First-principles data

Ba2InO3Cl [P4/nmm] by DFT-r2SCAN => √⟨u²⟩ per Cartesian component for Ba at 298 K 0.092 Å, √⟨u²⟩ per Cartesian component for In at 298 K 0.073 Å, √⟨u²⟩ per Cartesian component for O at 298 K 0.115 Å, √⟨u²⟩ per Cartesian component for Cl at 298 K 0.112 Å
Na5Er4Si4O16F [I-4] by DFT-r2SCAN => √⟨u²⟩ per Cartesian component for Na at 298 K 0.122 Å, √⟨u²⟩ per Cartesian component for Er at 298 K 0.065 Å, √⟨u²⟩ per Cartesian component for Si at 298 K 0.064 Å, √⟨u²⟩ per Cartesian component for O at 298 K 0.087 Å, √⟨u²⟩ per Cartesian component for F at 298 K 0.098 Å
BiNbO4 (bismuth niobium oxide) [Pnna] by DFT-r2SCAN => √⟨u²⟩ per Cartesian component for Bi at 298 K 0.087 Å, √⟨u²⟩ per Cartesian component for Nb at 298 K 0.068 Å, √⟨u²⟩ per Cartesian component for O at 298 K 0.100 Å
BaMg2Si2 (barium magnesium silicide) [I4/mmm] by DFT-r2SCAN => √⟨u²⟩ per Cartesian component for Ba at 298 K 0.095 Å, √⟨u²⟩ per Cartesian component for Mg at 298 K 0.096 Å, √⟨u²⟩ per Cartesian component for Si at 298 K 0.089 Å